Simulation summary

monoclinic La6CuSe5 in C2/m, No. 12 was studied in r2SCAN+rVV10, where its Fermi-level DOS projected onto La 5d orbitals (per eV per La atom) equals 0.78, its Fermi-level DOS projected onto La 4f orbitals (per eV per La atom) equals 0.13, its Fermi-level DOS projected onto Cu 3d orbitals (per eV per Cu atom) equals 0.063 and its Fermi-level DOS projected onto Se 4p orbitals (per eV per Se atom) equals 0.078.